Calculated properties

compound & space group & case & method & remark & result \\
\hline
Ba5Ga & P4/mmm & - & PBEsol & - & lattice parameter a 4.135 Å; unit cell dimension c 17.10 Å \\
CdF4Ni & - & thin film exposing the (010) face, ~10 Å thick ({110} of the parent tetragonal lattice) & HSE06 & - & magnetization M 0.3 Bohr magnetons per atom \\
NiAu2 & C2/m & (001) surface, 6.7 Å film & HISS & - & computed E_gap 0.0 eV \\
C6Mn23 & Fm-3m & substitutional titanium on the manganese site (Ti_Mn) (12-fold site), 1 of 23 replaced & r2SCAN & doubtful & lattice parameter a 10.54 Å; mean dopant–neighbour distance over the 12 closest atoms 2.523 Å; volumetric strain based on volume per atom 0.856 % \\
AgAuPtZn & P4mm & - & HSE12s & - & DOS near EF (about ±0.4 eV) 0.235 states/eV per atom \\
Al3AsP2 & P-4m2 & neutral arsenic on the aluminum site (As_Al) (site 2 of 4), 48-atom supercell & r2SCAN & - & mean radial shift ⟨Δr⟩ of the defect's first neighbours (negative if inward) 0.128 Å; largest displacement of a host atom 0.131 Å \\
Ge2PtTi2 & P4/mbm & - & GAM & - & volume per atom 16 Å3/atom \\
Al2GaHf3NiPd2(010) slab & Amm2 & thickness t = 18.2 Å & r2SCAN & - & DOS near EF (about ±0.2 eV) 0.457 states/eV per atom \\
Sc3Ir2Co & P-3m1 & - & r2SCAN & - & DOS near EF (about ±0.4 eV) 0.304 states/eV per atom; largest single-site spin moment (m_max) 1.284 Bohr magnetons \\
Zr3TiO8 & Pm & - & r2SCAN & doubtful: the cell and its end members may not have kept one structure & formation energy referenced to the Pnma phases of TiO2 and ZrO2 27.65 meV/atom \\
Ir2Rh(001) slab & I4_1/amd & thickness t = 11.4 Å & TASK & - & computed E_gap 0.0 eV \\
CrPd6V & P4/mmm & neutral chromium vacancy (Vac_Cr), 32-atom cell, chemical potentials of the pure elements & SevenNet-0 (machine-learned potential) & - & formation energy 0.8 eV \\
CoMg2Sc2(001) slab & I4/mmm & thickness t = 10.0 Å & r2SCAN & - & work function 3.3 eV \\
Ag5Pd6Sn & P2/m & neutral tin on the silver site (Sn_Ag) (next to 2 Ag, 8 Pd and 2 Sn), 24-atom cell, chemical potentials of the pure elements & GAM & doubtful: it includes the strain energy of another functional's geometry & formation energy -1.3 eV \\
BaGa4Pd3 & P4/mmm & substitutional zinc on the gallium site (Zn_Ga), 1 of 16 replaced & PET-OMat-S (machine-learned potential) & - & substitution energy E_sub 0.3 eV \\
CN4NbTi4 & R3m & neutral nitrogen vacancy (V_N) (site 1 of 4), 40-atom supercell & r2SCAN & - & DOS near EF (about ±0.4 eV) 0.369 states/eV per atom \\